formula  symmetry  theory  enthalpy of formation [eV per atom]
Sc4Cu5Ag  Amm2  DFT (r2SCAN)  -0.24